Simulation summary

r²SCAN+U run on Fe₂Ca₂O₇ (Imma), absolute temperature 300 K finished: cubic forces at classical thermal displacements percent of harmonic = 17, four phonon percent of heat carrying phonons scattering = 13, tunnelling percent of conductivity = 23